reaction Ni(cyclo[CCHCHCHCH])(NO)* → Ni(NO)* + cyclo[CCHCHCHCH]* on Ni-terminated δ-Ni2Si(100) (axes b < a < c) by harmonic transition-state theory on RPBE//rev-vdW-DF2 -> log10 of the forward rate constant in s⁻¹ at 200 °C 7.0, log10 of the forward rate constant in s⁻¹ at 300 °C 8.0, log10 of the forward rate constant in s⁻¹ at 400 °C 8.8, log10 of the reverse reaction rate per site in s⁻¹ at unit coverages and 300 °C 6.8
reaction PhEt* → cyclo[C(CHCH3)CHCHCHCHCH]* + H* on Ru(0001), PhEt: ethylbenzene by harmonic transition-state theory on RPBE//rev-vdW-DF2 -> log10 of the forward rate constant in s⁻¹ at 200 °C 9.2, log10 of the forward rate constant in s⁻¹ at 300 °C 9.8, log10 of the forward rate constant in s⁻¹ at 400 °C 10.2, log10 of the reverse reaction rate per site in s⁻¹ at unit coverages and 300 °C 7.1, log10 of the reaction probability per incident gas molecule at 300 °C -3.6
reaction BC* → B* + C* on Si-terminated IrSi(011) (axes b < a < c) by harmonic transition-state theory on optB88-vdW//rev-vdW-DF2 (remark: the same calculation in rev-vdW-DF2 missed its lab check on barriers; the surface itself rearranges) -> log10 of the forward rate constant in s⁻¹ at 200 °C -5.4, log10 of the forward rate constant in s⁻¹ at 300 °C -2.2, log10 of the forward rate constant in s⁻¹ at 400 °C 0.1
ethylcyclopentadienyl dissociation to cyclo[C(CH2CH2)CHCHCHCH] + H (all species adsorbed on Mo(110)) by harmonic transition-state theory on optB88-vdW//rev-vdW-DF2 (remark: the same calculation in rev-vdW-DF2 missed its lab check on barriers) -> log10 of the forward rate constant in s⁻¹ at 200 °C 6.2, log10 of the forward rate constant in s⁻¹ at 300 °C 7.2, log10 of the forward rate constant in s⁻¹ at 400 °C 8.0, log10 of the reverse reaction rate per site in s⁻¹ at unit coverages and 300 °C 3.0
the reaction TaNF3* → TaNF2* + F* on N-terminated ε-TaN(10-11) by harmonic transition-state theory on r2SCAN+rVV10//rev-vdW-DF2 (remark: the same calculation in rev-vdW-DF2 missed its lab check on barriers) -> log10 of the forward rate constant in s⁻¹ at 200 °C 6.5, log10 of the forward rate constant in s⁻¹ at 300 °C 7.6, log10 of the forward rate constant in s⁻¹ at 400 °C 8.4, log10 of the reverse reaction rate per site in s⁻¹ at unit coverages and 300 °C 3.0
H-transfer step from adsorbed CH3NHCCH2 to the Rh(111) surface, CH3NHCCH2* → CH2CNHCH2* + H* by harmonic transition-state theory on rev-vdW-DF2 (remark: this method missed its lab check on barriers) -> log10 of the forward rate constant in s⁻¹ at 200 °C 7.7, log10 of the forward rate constant in s⁻¹ at 300 °C 8.7, log10 of the forward rate constant in s⁻¹ at 400 °C 9.4, log10 of the reverse reaction rate per site in s⁻¹ at unit coverages and 300 °C 6.8
the reaction SiHCl* → SiH* + Cl* on Si-terminated PtSi(011) (axes b < a < c) by harmonic transition-state theory on optB88-vdW//rev-vdW-DF2 (remark: the same calculation in rev-vdW-DF2 missed its lab check on barriers) -> log10 of the forward rate constant in s⁻¹ at 200 °C 8.0, log10 of the forward rate constant in s⁻¹ at 300 °C 8.7, log10 of the forward rate constant in s⁻¹ at 400 °C 9.3, log10 of the reverse reaction rate per site in s⁻¹ at unit coverages and 300 °C 5.6
splitting of surface-bound MoO2 into surface-bound MoO and one oxygen adatom on the molybdenum/silicon-terminated (110) face of tetragonal MoSi2 by harmonic transition-state theory on RPBE//rev-vdW-DF2 -> log10 of the forward rate constant in s⁻¹ at 200 °C -2.7, log10 of the forward rate constant in s⁻¹ at 300 °C 0.0, log10 of the forward rate constant in s⁻¹ at 400 °C 1.9, log10 of the reverse reaction rate per site in s⁻¹ at unit coverages and 300 °C 8.6
the reaction Al(N(CH3)2)3I* → Al(N(CH3)2)2I* + N(CH3)2* on Al-terminated γ-TiAl(110) by harmonic transition-state theory on r2SCAN+rVV10//rev-vdW-DF2 (remark: the same calculation in rev-vdW-DF2 missed its lab check on barriers; the slab's lower magnetic state isn't used) -> log10 of the forward rate constant in s⁻¹ at 200 °C 7.0, log10 of the forward rate constant in s⁻¹ at 300 °C 8.1, log10 of the forward rate constant in s⁻¹ at 400 °C 8.8, log10 of the reverse reaction rate per site in s⁻¹ at unit coverages and 300 °C 1.5
CHNH2(ads) → CHNH(ads) + H(ads) on TiN(100) with mixed N/Ti termination by harmonic transition-state theory on rev-vdW-DF2 (remark: this method missed its lab check on barriers; the barrier may be too low, as DFT didn't follow the whole path) -> log10 of the forward rate constant in s⁻¹ at 200 °C 4.8, log10 of the forward rate constant in s⁻¹ at 300 °C 6.5, log10 of the forward rate constant in s⁻¹ at 400 °C 7.7, log10 of the reverse reaction rate per site in s⁻¹ at unit coverages and 300 °C 6.5
the reaction Ir(MeCp)* + H* → Ir* + MeCpH* on Ir(211), MeCpH: 1-methylcyclopentadiene by harmonic transition-state theory on optB88-vdW//rev-vdW-DF2 (remark: the same calculation in rev-vdW-DF2 missed its lab check on barriers; the saddle is only one stage's, and another may be higher; the barrier may be too low, as DFT didn't follow the whole path; DFT didn't follow the whole path) -> base-10 logarithm of the per-site forward rate constant in s⁻¹ at 200 °C and unit coverages -5.0, base-10 logarithm of the per-site forward rate constant in s⁻¹ at 300 °C and unit coverages -2.2, base-10 logarithm of the per-site forward rate constant in s⁻¹ at 400 °C and unit coverages -0.2, log10 of the reverse reaction rate per site in s⁻¹ at unit coverages and 300 °C 1.9
CH3NHCHCH(ads) → CH3NCHCH(ads) + H(ads) on CoSi(100) with mixed Co/Si termination by harmonic transition-state theory on optB88-vdW//rev-vdW-DF2 (remark: the same calculation in rev-vdW-DF2 missed its lab check on barriers) -> log10 of the forward rate constant in s⁻¹ at 200 °C 5.6, log10 of the forward rate constant in s⁻¹ at 300 °C 6.8, log10 of the forward rate constant in s⁻¹ at 400 °C 7.7, log10 of the reverse reaction rate per site in s⁻¹ at unit coverages and 300 °C 6.2